## 9R perovskite BaSiO3, -0.75% biaxial strain parallel to (0001)
CHGNet 0.3.0 (machine-learned potential) results
average volume per atom: 12.1 A^3/atom

## Zr4V5 [I4/mmm, tetragonal], collinear AFM, moments changing sign from one (001) plane to the next
DFT (PBEsol) results
average volume per atom: 16.9 A^3/atom